{"compound": "alpha-cesium chloride", "space_group": "No. 221", "measured": "bulk modulus 18.2 GPa (CsCl type)", "method": "revTPSS", "bulk elastic modulus [GPa]": 15}